Crystal & Functional & Remark & log₁₀ of the second-order rate constant (cm³ molecule⁻¹ s⁻¹) in the infinite-pressure limit at 100 °C & log₁₀ of the second-order rate constant (cm³ molecule⁻¹ s⁻¹) in the infinite-pressure limit at 200 °C & log₁₀ of the second-order rate constant (cm³ molecule⁻¹ s⁻¹) in the infinite-pressure limit at 300 °C & log₁₀ of the second-order rate constant (cm³ molecule⁻¹ s⁻¹) in the infinite-pressure limit at 400 °C \\
\hline
gas-phase ligand exchange MoH2(EtCp)2 + Al(CH3)3 → MoH(EtCp)2(CH3) + AlH(CH3)2 & transition-state theory with Eckart tunneling on ωB97M-V//ωB97X-D3(BJ) & not checked against measurements & -36.5 & -32.1 & -29.2 & -27.2 \\
gas-phase abstraction pathway from SiH(CH3)3 + Cl to Si(CH3)3 + HCl & transition-state theory with Eckart tunneling on r2SCAN-D4//ωB97X-D3(BJ) & in ωB97M-V at 300 °C it's limited by collisions, so only an upper bound; overstated, as the saddle lies below the reactants & -9.3 & -9.3 & -9.3 & -9.2 \\